Simulation summary

1. AuSiTe in Pnma: r2SCAN+rVV10 Drude plasma energy ħΩ_p 3.75 eV, r.m.s. Fermi speed 8.55 ×10⁵ m/s, ρλ 32.4 ×10⁻¹⁶ Ω m², lowest plasma frequency ωp 1.38 eV, maximum plasma frequency 6.06 eV, ρ0λ along the best axis 12.5 ×10⁻¹⁶ Ω m²
2. CrCu₂SiS₄ in I4̄2m: r2SCAN electron effective mass for density of states calculations 2.1 m_0, electron effective density of states (Nc) at 300 K 7.5e+19 cm^-3, separation between the lowest conduction band and the next one of the same spin 1.49 eV, mh* 0.69 m_0, density-of-states mass md* for holes 0.90 m_0, Nv at 300 K 2.1e+19 cm^-3